DFT results

ScY in No. 187, -1.2% equibiaxial strain in (0001) by PBEsol+SOC => N(E) within ~0.2 eV of EF 1.991 states/eV per atom, average vF 2.263 10⁵ m/s
yttrium monoaluminate (YAlO3) in No. 140 by GGA-PBEsol (remark: doubtful: it includes the strain energy of another functional's geometry) => ΔE relative to Pm-3m -83.73 meV per atom
HfZrN2 in No. 123 by DFT-LDA => bulk modulus B 293 GPa
nickel monogermanide (NiGe) in No. 194 by r²SCAN => N(E) within ~0.2 eV of EF 0.450 states/eV per atom, average vF 7.179 10⁵ m/s
In4Sb3As in P-43m by DFT-LDA => atomic volume 32.2 Å³ per atom
CdSrBaAs2 in No. 156, keeping the BaSrZnAs2 lattice by HSE06+D3(BJ) => calculated VBM–CBM gap 0.66 eV
Si4CGe3 in No. 38, +1% strain applied along the [010] axis by MACE-MPA-0 (machine-learned potential) => strain-induced change in total energy 0.609 meV per atom, longitudinal stress in uniaxial tension (+) or compression (−) 1.062 GPa
GaIn3P4 in No. 217 by DFT-LDA => atomic volume 19.1 Å³ per atom